{"formula": "adsorbate-free InN(10-10)", "case": "reaction N2H4(g) → NH2* + NH2* (dissociative adsorption; NH2 goes to the N atom and NH2 to the In atom) at two bonded surface atoms (bare In and bare N), lateral cell area of 1.61 nm²", "xc": "RPBE//r²SCAN+rVV10", "remark": "not checked against measurements", "energy of adsorption before reaction, with negative values for bound states [eV]": -1.03, "energy of reaction, from isolated reactants to product [eV]": -1.37}
{"formula": "β-Si3N4(0001) with NH2 at 6.0 × 10¹⁴ cm⁻² and NH at 6.0 × 10¹⁴ cm⁻²", "case": "reaction N-H* + SiMe2Cl2 → N-SiMe2Cl* + HCl (first ligand exchange), lateral cell size 1.50 nm²", "xc": "rev-vdW-DF2//r²SCAN+rVV10", "remark": "not checked against measurements", "energy change on reactant adsorption (adsorbed minus separated) [eV]": -0.42}
{"formula": "otherwise clean 2×2 reconstruction of the GaAs(111)A face", "case": "reaction H2(g) + Cl* → H* + HCl(g) (exchange with a surface group; the molecule's H atom bonds to the surface group's Cl atom, and the rest of the molecule stays on the surface) at a surface Ga atom, adjacent As-H group, surface supercell of 1.66 nm²", "xc": "ωB97M-V//r²SCAN+rVV10", "remark": "not checked against measurements", "energy of adsorption before reaction, with negative values for bound states [eV]": -0.11, "energy change on going from the separated reactants to the separated products [eV]": 1.16, "reaction energy excluding product desorption (separated reactants to adsorbed products) [eV]": 0.84, "energy needed to release the adsorbed product into the gas phase [eV]": 0.32}
{"formula": "α-cristobalite SiO2(101) with 4.9 single silanols per nm²", "case": "reaction O-Si(SiCl3)Cl2* + iPrOH → O-Si(SiCl3)Cl(OiPr)* + HCl (co-reactant's ligand exchange; following O-H* + Si2Cl6 → O-Si(SiCl3)Cl2* + HCl; the grafted Si is bonded to one O of the surface; SiCl3 = trichlorosilyl), 1.63 nm² cell", "xc": "rev-vdW-DF2//r²SCAN+rVV10", "remark": "not checked against measurements", "energy change on reactant adsorption (adsorbed minus separated) [eV]": -0.83, "final-state energy with the by-product desorbed, referenced to the isolated reactants [eV]": -0.32, "energy change on going from infinitely separated reactants to surface-bound products, before any desorb [eV]": -0.80, "energy change on desorption of the product molecule (adsorbed → gas) [eV]": 0.48}
{"formula": "F-terminated Ge(111) with one F per top-layer Ge atom", "case": "etch step (*Ge)3GeF + HCl(g) → (*Ge)2GeClF + *GeH (HCl breaking the Ge-Ge back bond), A = 1.25 nm² per surface cell", "xc": "ωB97M-V//r²SCAN+rVV10", "remark": "not checked against measurements", "energy of adsorption before the reaction step (negative if bound) [eV]": -0.16, "reaction energy referenced to the separated reactants [eV]": 0.23}
{"formula": "clean m-WO3(001)", "case": "etch step SOCl2(g) → 2 Cl (each on 1 W) + SO (on 1 O) (SOCl2 breaking its S-Cl bond), A = 1.08 nm² per surface cell", "xc": "HSE06-D3(BJ)//r²SCAN+rVV10", "remark": "not checked against measurements", "energy of adsorption before the reaction step (negative if bound) [eV]": -0.67, "reaction energy referenced to the separated reactants [eV]": -0.20}
{"formula": "bare Al(111)", "case": "reaction ZnEt2 → ZnEt* + Et* (dissociative adsorption), 1.10 nm² cell", "xc": "RPBE//r²SCAN+rVV10", "remark": "not checked against measurements", "energy of adsorption before reaction, with negative values for bound states [eV]": 0.33, "energy of reaction, from isolated reactants to product [eV]": -0.16}
{"formula": "hydroxylated m-HfO2(-111) slab carrying 2.3 terminal OH and 2.3 bridging OH groups per square nanometre", "case": "reaction O-H* + ZrI4 → O-ZrI3* + HI (first ligand exchange), lateral cell size 1.31 nm²", "xc": "rev-vdW-DF2//r²SCAN+rVV10", "remark": "not checked against measurements; includes a rearrangement of the surface; other bonds change too; that state lies past the path's highest saddle", "energy change on reactant adsorption (adsorbed minus separated) [eV]": -2.48}
{"formula": "Si(100)-(2×1), with one H on each dimer atom", "case": "reaction Si-H* + Pt(acac)2 → Si-Pt(acac)* + Hacac (ligand exchange on a hydrogen-ended surface), 1.18 nm² cell", "xc": "rev-vdW-DF2//r²SCAN+rVV10", "remark": "not checked against measurements", "energy change on reactant adsorption (adsorbed minus separated) [eV]": -0.78, "final-state energy with the by-product desorbed, referenced to the isolated reactants [eV]": -0.83, "energy change on going from infinitely separated reactants to surface-bound products, before any desorb [eV]": -0.87, "energy change on desorption of the product molecule (adsorbed → gas) [eV]": 0.04}
{"formula": "H-terminated diamond(111)", "case": "reaction NH2(g) + H* → NH3(g) (abstraction by a radical) at a surface C atom, lateral cell area of 0.88 nm²", "xc": "HSE06-D3(BJ)//r²SCAN+rVV10 with a CCSD(T) cluster correction", "remark": "not checked against measurements", "energy of adsorption before reaction, with negative values for bound states [eV]": -0.11, "energy change on going from the separated reactants to the separated products [eV]": -0.29, "reaction energy excluding product desorption (separated reactants to adsorbed products) [eV]": -0.49, "energy needed to release the adsorbed product into the gas phase [eV]": 0.20}
{"formula": "bare InP(110)", "case": "etch step SOCl2(g) → 2 Cl (each on 1 In) + SO (on 1 In and 1 P) (SOCl2 breaking its S-Cl bond), 1.47 nm² cell", "xc": "RPBE//r²SCAN+rVV10", "remark": "not checked against measurements", "energy of adsorption before the reaction step (negative if bound) [eV]": 0.23, "reaction energy referenced to the separated reactants [eV]": -1.27}
{"formula": "otherwise H-terminated 4H-SiC(000-1) with bilayer steps", "case": "reaction H(g) + CH3* → CH4(g) (abstraction by a radical) at a surface Si atom at a step's edge, adjacent Si-H group, surface supercell of 2.62 nm²", "xc": "ωB97M-V//r²SCAN+rVV10 with a CCSD(T) cluster correction", "remark": "not checked against measurements", "energy of adsorption before reaction, with negative values for bound states [eV]": -0.01, "energy change on going from the separated reactants to the separated products [eV]": -0.98, "reaction energy excluding product desorption (separated reactants to adsorbed products) [eV]": -1.14, "energy needed to release the adsorbed product into the gas phase [eV]": 0.16}